DFT results

Q: What does PET-OMat-S+D3(BJ) (machine-learned potential) give for In3AlP3Sb in Cm?
A: The minimum optical phonon frequency ω_min at the Γ point (imaginary modes negative) is 29.21 cm⁻¹.

Task: estimate the SevenNet-l3i5 (machine-learned potential) result for LaPd2GeSi in I4mm.
Answer: minimum optical phonon frequency ω_min at the Γ point (imaginary modes negative) 64.90 cm⁻¹